Computed values

r²SCAN+D3(BJ)-ATM run on tetragonal CaPd₂Zn₂ in I4/mmm, tetragonal, (100) face, 6.1 Å film (remark: doubtful: it includes the strain energy of another functional's geometry) finished: surface formation energy = 1.27 J m-2
r²SCAN run on orthorhombic Rb₄Al₅In in Imm2, orthorhombic finished: average volume per atom = 33.2 Å³ per atom
rev-vdW-DF2 run on trigonal Pd₂Ga₂Al in P3̄m1, trigonal, (112̄0) face, 8.4 Å film finished: work function φ = 4.71 eV
BLYP run on tetragonal MgAg₅Zn₂ in I4/mcm, tetragonal finished: electronic density of states near the Fermi level (within about 0.4 eV) = 0.268 states/eV per atom
r²SCAN run on RbAu3Sn in R3m finished: a-axis lattice constant = 7.148 Å, cell parameter along the c axis = 9.589 Å, theoretical density = 9.335 g/cm³, average distance from each atom to its closest neighbor = 2.836 Å, average nearest-neighbor distance around Sn (CN = 6) = 2.740 Å
LDA run on tetragonal potassium tetrafluoropalladate(II) (K₂PdF₄) in P4/mmm, tetragonal, neutral potassium vacancy, 28-atom cell (remark: doubtful) finished: total magnetization of the cell = 0.349 μ_B, maximum site-projected spin moment = 0.078 μ_B
HISS+SOC run on trigonal InSnSb in P3m1, trigonal, (112̄0) face, 6.4 Å film (remark: doubtful) finished: work function φ = 4.05 eV
HSE run on tetragonal BaAl₂Te₄ in P4/nbm, tetragonal, (101) face, 7.8 Å film finished: ionization energy = 5.78 eV
HSE run on TaNbSi2P2 in P4mm, neutral Si vacancy, 24-atom cell, from the pure elements (remark: doubtful: it includes the strain energy of another functional's geometry) finished: energy of formation = 1.91 eV
HSE run on Mo7Cr in R-3m, neutral Mo vacancy (site 1 of 3), 32-atom cell, Cr-rich (remark: doubtful: it includes the strain energy of another functional's geometry) finished: energy of formation = 3.69 eV
r²SCAN+rVV10 run on monoclinic Al₄Zr₂C₅ in C2/m, monoclinic, aluminum-site lithium (site 2 of 2), 1 in 12 finished: electronic density of states near the Fermi level (within about 0.4 eV) = 0.254 states/eV per atom
GGA-PBEsol run on Sn2GeSi in Pm, neutral Sn interstitial, 24-atom cell finished: electronic density of states near the Fermi level (within about 0.4 eV) = 0.214 states/eV per atom
GGA-PBEsol run on tetragonal Nb₅Te₄ in I4/m, tetragonal, niobium-site aluminum (7-fold site), 10% Al finished: electronic density of states near the Fermi level (within about 0.4 eV) = 0.484 states/eV per atom
MACE-MPA-0 (machine-learned potential) run on tetragonal IrCuZnGa in I4̄m2, tetragonal, (100) face, 7.6 Å film finished: surface formation energy = 1.25 J m-2
MS-B86bl run on tetragonal ScSbO₄ in I4₁md, tetragonal, neutral scandium-on-antimony antisite defect, 24-atom cell, from the pure elements (remark: doubtful: it includes the strain energy of another functional's geometry) finished: energy of formation = -1.90 eV
r²SCAN run on Sc4Ir3 in R-3m, (0001) surface, 21.9 Å film finished: electronic density of states near the Fermi level (within about 0.2 eV) = 0.570 states/eV per atom